Ti₃Rh₂IrAs₃ (space group P3m1) / HSE06 / computed band gap: 1.69 eV
PtBe₃ (space group Pm3̄n) / GGA-PBE / computed band gap: 0.00 eV
Sc₃Os₃BeSi₂ (space group P6̄2m) / r²SCAN / computed band gap: 0.00 eV
Sm₂Pt₂Ag (space group P4/mbm) / r²SCAN (remark: 4f levels left out) / computed band gap: 0.00 eV